DFT results

Crystal	Space group	Method	Result
ScNi2Zn4	I4/mmm	DFT-r2SCAN	real part of the dielectric function at 633 nm -3.0; absorptive part ε_2 of the complex permittivity for 633 nm light 16
InAlCr2O6	R3, rhombohedral	r2SCAN+U	T_Curie 47 K; mean-field critical temperature 67 K; Curie-Weiss temperature θ_CW 67 K; magnon band width 24 meV; spin-wave stiffness constant D 25 meV Å²; exchange stiffness 0.58 pJ/m
SrMnF6	P-31c, trigonal	r2SCAN+U	electron effective mass m* 38.00 m_e
BaCuTaS4	P2_1/m, monoclinic	DFT-HSE06	calculated band gap 2.12 eV
Mg2PdAu	P4/mmm	DFT-r2SCAN	mean atoms-in-molecules (AIM) basin volume for Mg 5.6 Å3; mean atoms-in-molecules (AIM) basin volume for Pd 26.7 Å3; mean atoms-in-molecules (AIM) basin volume for Au 28.5 Å3
CaCd3F8	Pm-3m	DFT-r2SCAN	average Ca Bader charge 1.69 e; average Cd Bader charge 1.53 e; average F Bader charge -0.79 e
C6H5N3O4	P-1, triclinic	r2SCAN+rVV10	energy spacing of the two uppermost valence bands 0.07 eV
Ca6Au2NS	P2_1/c, monoclinic	r2SCAN+rVV10	average Ca Bader charge 1.35 e; average Au Bader charge -2.21 e; average N Bader charge -2.09 e; average S Bader charge -1.63 e